Calculated properties

1. amorphous Sn79Zn11Al10 oxide: r²SCAN+rVV10 (remark: a learned potential made the glass) volumetric mass density 6.240 g/cc, modulus of elasticity in tension 131 GPa, average coordination number of the cations 5.61, mean bond length 2.042 angstrom, energy of formation ΔEf -1.85 eV atom⁻¹
2. non-crystalline (ZrO₂)₀.₆₈₂(La₂O₃)₀.₁₇₆(SiO₂)₀.₁₄₁: r²SCAN+rVV10 (remark: a learned potential made the glass) volumetric mass density 5.434 g/cc, modulus of elasticity in tension 113 GPa, average coordination number of the cations 6.35, mean bond length 2.211 angstrom, energy of formation ΔEf -3.63 eV atom⁻¹
3. non-crystalline Ga₁₁.₅As₂₄Te₃₉.₃S₂₅.₂ (at.%): a learned potential volumetric mass density 4.679 g/cc, atomic density (N) 33.44 atoms/nm³, ⟨r⟩ 2.626
4. non-crystalline (SiO₂)₀.₇₁₁(Na₂O)₀.₁₂₇(P₂O₅)₀.₀₇₈(GeO₂)₀.₀₈₄: r²SCAN+rVV10 (remark: a learned potential made the glass) volumetric mass density 2.432 g/cc, modulus of elasticity in tension 51.4 GPa, average coordination number of the cations 4.19, mean bond length 1.808 angstrom, energy of formation ΔEf -2.70 eV atom⁻¹
5. a-Fe₆₂Zr₂₀P₁₈ (at.%): r2SCAN (remark: a learned potential made the glass) volumetric mass density 6.910 g/cc, ⟨CN⟩ 12.0, mean bond length 2.695 angstrom, energy of formation ΔEf -0.292 eV atom⁻¹
6. amorphous Zr89Al11 oxide: r²SCAN+rVV10 (remark: a learned potential made the glass) volumetric mass density 5.281 g/cc, modulus of elasticity in tension 130 GPa, average coordination number of the cations 6.30, mean bond length 2.106 angstrom, energy of formation ΔEf -3.62 eV atom⁻¹
7. non-crystalline (Al₂O₃)₀.₂₃₈(SiO₂)₀.₄₇₆(B₂O₃)₀.₁₂₂(MgO)₀.₁₆₃: r²SCAN+rVV10 (remark: a learned potential made the glass) volumetric mass density 2.581 g/cc, modulus of elasticity in tension 87.5 GPa, average coordination number of the cations 4.04, mean bond length 1.710 angstrom, energy of formation ΔEf -2.96 eV atom⁻¹
8. non-crystalline (Ga₂O₃)₀.₂₈₁(ZnO)₀.₅₆₁(In₂O₃)₀.₁₅₈: r²SCAN+rVV10 (remark: a learned potential made the glass) volumetric mass density 5.681 g/cc, modulus of elasticity in tension 96.2 GPa, average coordination number of the cations 4.59, mean bond length 1.987 angstrom, energy of formation ΔEf -1.79 eV atom⁻¹